Computed values

A Hf atom occupying a Si lattice site neighboring a Si-site vacancy in quartz (SiO2) (space group P3221) (charge 0, atom: O with 2 O at 1.44 to 1.48 Å and 1 Hf at 2.44 Å, part of the defect) was studied in r²SCAN ΔSCF (remark: such values missed their lab check), where its initial-state part of the O 1s shift (relative to the perfect crystal) equals 5.13 eV.
Within PBEsol ΔSCF on HSE06 geometries, an O atom (bonded to 3 Hf at 1.97 to 2.09 Å; 3.8 Å from the defect's centre; 3.2 Å into the amorphous HfO2 from the interface) at an O vacancy (charge +1; spin moment 1 μB; 5.5 Å into the amorphous HfO2 from the interface) in a stack of amorphous HfO2 on amorphous SiO2 (remark: atoms' shifts narrowly missed their lab check; one small model of the interface) is found to have an initial-state part of the O 1s shift (relative to the same atom without the defect) of 0.33 eV and a final-state (screening) part of the O 1s shift (relative to the same atom without the defect) of -0.07 eV.
An O atom (bonded to Mo) of intact adsorbed MoOCl4 on amorphous HfO2 with 6.7 OH groups/nm² (coverage 0.84 per nm²) was studied in r²SCAN ΔSCF on r²SCAN+rVV10 geometries (remark: its lab check passed, but had no case like this; one small patch, and a learned potential made the glass; at best metastable, as a reacted form is lower; a bond of the surface opens), where its initial-state part of the O 1s shift (relative to the substrate's own line) equals 2.56 eV.
An O atom (bonded to 2 Si at 1.62 to 1.68 Å with an angle of 117°; 3.1 Å from the defect's centre; 0.4 Å into the amorphous SiO2 from the interface) at a Ge dangling bond (backed by two Si and one Ge) (charge 0; spin moment 1 μB; 1.4 Å into the Si0.5Ge0.5 from the interface) in a stack of SiO2/Si0.5Ge0.5(001) stack (unstrained substrate) was studied in PBEsol ΔSCF on HSE06 geometries (remark: atoms' shifts narrowly missed their lab check; one small model of the interface; the alloy is an ordered stand-in), where its initial-state part of the O 1s shift (relative to the same atom without the defect) equals 0.00 eV and its final-state (screening) part of the O 1s shift (relative to the same atom without the defect) equals -0.04 eV.
An O atom (in C6H18N3O3Zr; bonded to C and O) of the adsorbed product of the step O-Zr(NMe2)3* + O3 → O-Zr(NMe2)2(NMeCH2-OOOH)* (earlier: Zr(NMe2)4 binds at O-H and loses NMe2 as HNMe2) on hydroxylated m-ZrO2(-111) slab with 4.5 bridge-bonded OH per nm² of surface (coverage 0.75 per nm²) was studied in r²SCAN ΔSCF on r²SCAN+rVV10 geometries (remark: its lab check passed, but had no case like this; the product may have lower forms), where its initial-state part of the O 1s shift (relative to the substrate's own line) equals 2.98 eV.
Within PBEsol ΔSCF on HSE06 geometries, an O atom (bonded to 3 Al at 1.78 to 1.82 Å; 2.9 Å from the defect's centre; 1.5 Å into the amorphous Al2O3 from the interface) at an O vacancy with added N (charge 0; spin moment 1 μB; 0.6 Å into the amorphous InGaZnO4 from the interface) in a stack of amorphous Al2O3 film on amorphous InGaZnO4 (remark: atoms' shifts narrowly missed their lab check; one small model of the interface; the band offset between the layers probably has the wrong sign) is found to have an initial-state part of the O 1s shift (relative to the mean line inside the amorphous InGaZnO4 without the defect) of -0.23 eV and a final-state (screening) part of the O 1s shift (relative to the mean line inside the amorphous InGaZnO4 without the defect) of 1.34 eV.